First-principles data

At the r2SCAN meta-GGA level, Si: silicon with 1 Al, 1 Si and 1 H added, in charge state +2, structure 324009 shows an E − E_start of 0.64 eV.